Computed values

Crystal	Space group	Method	Result
Sr3PdAl3Ge2	P-62m	MACE-MPA-0 (machine-learned potential)	elastic modulus C44 42.98 GPa; Poisson's ratio (Voigt–Reuss–Hill average) 0.273; aggregate compressional wave velocity V_P 4.256 km/s; polycrystalline transverse sound velocity 2.379 km/s; θ_D from elastic constants 274.7 K
MgBePb2As4	I-4	PBEsol	elastic modulus C44 31.16 GPa; Poisson's ratio (Voigt–Reuss–Hill average) 0.307; aggregate compressional wave velocity V_P 3.716 km/s; polycrystalline transverse sound velocity 1.962 km/s; θ_D from elastic constants 221.0 K
In3Al3PSb5	P3m1	MACE-MPA-0 (machine-learned potential)	elastic modulus C44 18.89 GPa; Poisson's ratio (Voigt–Reuss–Hill average) 0.307; empirical-model Hv 3.203 GPa; aggregate compressional wave velocity V_P 4.019 km/s; polycrystalline transverse sound velocity 2.121 km/s; θ_D from elastic constants 224.1 K
MgPd2As	Fm-3m	LDA	elastic modulus C44 51.44 GPa; Poisson's ratio (Voigt–Reuss–Hill average) 0.399; aggregate compressional wave velocity V_P 4.567 km/s; polycrystalline transverse sound velocity 1.872 km/s; θ_D from elastic constants 255.8 K
Hf3RuZn2	P4/mmm	PET-OMAD-S (machine-learned potential)	elastic modulus C44 76.06 GPa; Poisson's ratio (Voigt–Reuss–Hill average) 0.319; aggregate compressional wave velocity V_P 4.100 km/s; polycrystalline transverse sound velocity 2.114 km/s; θ_D from elastic constants 273.2 K
ZrVInC	P-3m1	PET-OMAD-S (machine-learned potential)	elastic modulus C44 79.15 GPa; Poisson's ratio (Voigt–Reuss–Hill average) 0.245; aggregate compressional wave velocity V_P 5.619 km/s; polycrystalline transverse sound velocity 3.264 km/s; θ_D from elastic constants 433.3 K
ScZrTi2P2	I4mm	PET-MAD-S 1.6 (machine-learned potential)	elastic modulus C44 83.55 GPa; Poisson's ratio (Voigt–Reuss–Hill average) 0.248; aggregate compressional wave velocity V_P 6.719 km/s; polycrystalline transverse sound velocity 3.887 km/s; θ_D from elastic constants 505.3 K
Ca2Zn2SiGa	P-6m2	PET-OMAD-S (machine-learned potential)	elastic modulus C44 37.06 GPa; Poisson's ratio (Voigt–Reuss–Hill average) 0.238; aggregate compressional wave velocity V_P 4.565 km/s; polycrystalline transverse sound velocity 2.679 km/s; θ_D from elastic constants 322.4 K
Pt2ZnCu5	I4/mmm	PET-OMAD-S (machine-learned potential)	elastic modulus C44 85.64 GPa; Poisson's ratio (Voigt–Reuss–Hill average) 0.350; aggregate compressional wave velocity V_P 4.530 km/s; polycrystalline transverse sound velocity 2.176 km/s; θ_D from elastic constants 314.0 K
Ir2O3	R-3c	MACE-MPA-0 (machine-learned potential)	elastic modulus C44 63.89 GPa; Poisson's ratio (Voigt–Reuss–Hill average) 0.431; aggregate compressional wave velocity V_P 5.040 km/s; polycrystalline transverse sound velocity 1.750 km/s; θ_D from elastic constants 262.3 K
BaCaLi2Zn2	P-3m1	PET-MAD-S 1.6 (machine-learned potential)	elastic modulus C44 8.98 GPa; Poisson's ratio (Voigt–Reuss–Hill average) 0.331; aggregate compressional wave velocity V_P 3.285 km/s; polycrystalline transverse sound velocity 1.651 km/s; θ_D from elastic constants 183.6 K
Na2AuH5	I4mm	PET-OMAD-S (machine-learned potential)	elastic modulus C44 13.86 GPa; Poisson's ratio (Voigt–Reuss–Hill average) 0.242; aggregate compressional wave velocity V_P 2.944 km/s; polycrystalline transverse sound velocity 1.717 km/s; θ_D from elastic constants 246.6 K